At the RPBE level, Ni solute occupying a host-atom site in the Σ5 (310)/[001] symmetric tilt GB of fcc Cu (40-site bicrystal, 3.6 Å wide at its narrowest, GBs every 12 Å, one Ni atom per 0.20 nm² of GB, strained along the GB normal at 0 K with lateral lattice constants fixed, ε = 0 at the pristine bicrystal length, positive = tensile) (remark: the boundary hardly binds this guest, so it's unlikely to reach this coverage; not fully relaxed) shows a stress along the loading direction at 15% strain of 8.3 GPa, a stress along the loading direction at 18% strain of 8.1 GPa and a stress along the loading direction at 21% strain of 7.7 GPa.